According to DFT (PBEsol), Nb3AsP2 [Cm] has a shortest distance from As to its first shell of neighbours of 2.581 Å and a longest distance from As to its first shell of neighbours of 2.615 Å.